crystal  space group  theory  result
niobium aluminum nitride (Nb3AlN)  No. 63  r2SCAN  ρλ figure of merit along the worst transport axis 21.5 ×10⁻¹⁶ Ω m²
SrGe2O5  Cmce  r2SCAN  average Bader volume of Sr 16.0 Å3; average Bader volume of Ge 6.8 Å3; average Bader volume of O 12.4 Å3
silver gold antimonide (AgAuSb)  No. 216  r2SCAN  shear modulus 9.4 GPa; Young's modulus of elasticity 27.4 GPa; transverse contraction ratio 0.45; volumetric mass density 10.4 g/cm3; bulk modulus (K) 88.8 GPa; Ranganathan–Ostoja-Starzewski anisotropy index 0.87
La-Ag-Zn compound La3Ag3Zn  No. 12  r2SCAN  orbital-resolved DOS at E_F for La 5d (eV⁻¹ per La atom) 1.37; orbital-resolved DOS at E_F for La 4f (eV⁻¹ per La atom) 0.13; orbital-resolved DOS at E_F for Ag 4d (eV⁻¹ per Ag atom) 0.047; orbital-resolved DOS at E_F for Zn 3d (eV⁻¹ per Zn atom) 0.008
LaBN2  No. 167  HSE06  theoretical minimum vertical gap between the valence and conduction bands 3.09 eV; theoretical fundamental gap including spin–orbit effects 3.07 eV
La-Rh-Au-Zn compound La2RhAuZn  No. 11  r2SCAN  DOS at the Fermi level (SOC included) 0.58 per eV per atom
Pt2CuB2  I4/mmm  r2SCAN  real part of the dielectric function at 633 nm 12; imaginary part of the dielectric function at 633 nm 18
radium lutetium niobium oxide (Ra2LuNbO6)  No. 225  r²SCAN + SOC  valence-band spin splitting Δ_v 0.00 meV; VB spin-splitting coefficient α 0.00 eV Å; spin-orbit-induced spin splitting in the conduction band 0.00 meV; conduction-band spin-splitting coefficient α 0.00 eV Å
Na2LiRhH6  P-3m1  r2SCAN  electron eff. mass (ab plane) 0.61 m₀; electron effective mass along the c axis 0.52 m₀
lanthanum scandium silicide (La5Sc4Si4)  No. 87  r2SCAN  ρλ figure of merit along the worst transport axis 97.3 ×10⁻¹⁶ Ω m²
Ca-Ag-Au-Al compound Ca2Ag3AuAl4  No. 115  r2SCAN  EFG V_zz (Ca) 0.75 ×10²¹ V/m²; η of the EFG at Ca 0.03; magnitude of the Ca quadrupole coupling constant 0.742 MHz; maximum calcium nuclear quadrupole resonance (NQR) frequency 0.159 MHz
iron titanium nitride (FeTi5N6)  No. 12  r2SCAN  number of electrons in occupied 3d states per Fe atom 6.3; mean energy of the filled iron 3d states measured from the Fermi level -3.76 eV; number of electrons in occupied 3d states per Ti atom 2.4; mean energy of the filled titanium 3d states measured from the Fermi level -4.14 eV; number of electrons in occupied 2p states per N atom 4.2; mean energy of the filled nitrogen 2p states measured from the Fermi level -5.33 eV
AgBi6O4(AsO4)4  No. 2  r2SCAN  effective density of states in the valence band at 300 K 4.4e+20 cm^-3; VB1–VB2 splitting in the spin channel of the VBM 0.26 eV; ΔE to VB top of opposite spin 0.27 eV
barium cobalt rhodium arsenide (BaCoRhAs2)  No. 119  r2SCAN  magnitude of the Co quadrupole coupling constant 6.83 MHz; maximum cobalt nuclear quadrupole resonance (NQR) frequency 1.46 MHz; EFG V_zz (Rh) 1.33 ×10²¹ V/m²; η of the EFG at Rh 0.02; EFG V_zz (As) 0.42 ×10²¹ V/m²; η of the EFG at As 0.11
Ba-Ca-Ag-In compound BaCaAg4In2  No. 166  r2SCAN  average volume per atom 26.0 Å3/atom
La-Mg compound LaMg4  No. 71  r2SCAN  EFG V_zz (La) 11.2 ×10²¹ V/m²; η of the EFG at La 0.03; magnitude of the La quadrupole coupling constant 55.6 MHz; maximum lanthanum nuclear quadrupole resonance (NQR) frequency 11.9 MHz